compound & symmetry & method & result \\
\hline
Fr2LiMoI6 & Fm-3m, No. 225 & r2SCAN+U+rVV10 & shortest Mo–I distance 2.84 Å; shortest Li–I distance 2.98 Å; shortest Fr–I distance 4.11 Å \\
La3AuZn2 & P4/mmm, No. 123 & r2SCAN & elastic shear modulus 26.2 GPa; E 68.0 GPa; Poisson's ratio 0.30; density ρ 7.75 g cm⁻³; modulus of hydrostatic compression 56.0 GPa; elastic anisotropy index Aᵁ 0.16 \\